First-principles data

crystal & theory & remark & result \\
\hline
Y adsorbed on free-standing monolayer 1T-SnS$_2$ & HSE & a further charge may be stable; a charge is only barely stable & most stable charge with Fermi level in mid gap 1 e; highest stable charge 2 e; lowest stable charge 0.00 e \\
W substitutional at the Mo site of freestanding single-layer 2H-MoTe$_2$ & HSE & - & most stable charge with Fermi level in mid gap 0.00 e; only stable charge 0.00 e \\
S substitutional at the Mo site of freestanding single-layer 2H-MoS$_2$ & dielectric-dependent range-separated hybrid r2SCAN & - & most stable charge with Fermi level in mid gap 0.00 e; highest stable charge 1 e; lowest stable charge -1 e \\
intralayer B interstitial in free-standing monolayer 2H-MoSe$_2$ & rev-vdW-DF2 & - & most stable charge with Fermi level in mid gap 0.00 e \\
Mo adsorbed on free-standing single-layer 2H-WS$_2$ & rev-vdW-DF2 & - & most stable charge with Fermi level in mid gap 1 e \\
Re_W in free-standing monolayer 2H-WSe$_2$ under 2% biaxial compressive strain & rev-vdW-DF2 & - & most stable charge with Fermi level in mid gap 1 e \\
Ti-for-B substitution in a suspended h-BN monolayer & r2SCAN+rVV10 & - & most stable charge with Fermi level in mid gap 0.00 e \\
single-atom Se adsorbate on the S face of unsupported Janus 2H MoSSe monolayer & r2SCAN+rVV10 & - & most stable charge with Fermi level in mid gap 0.00 e \\